Calculated properties

Calculations on niobium monoselenide (NbSe) (space group P$\bar{6}$m2, #187) with r2SCAN yield a crystallographic density D$_{x}$ of 8.00 g/cc, a decomposition energy (negative if stable) of 230 meV/atom, a cohesive energy of the solid of 5.16 eV/atom and a N(E$_{F}$) of 0.68 per eV per atom.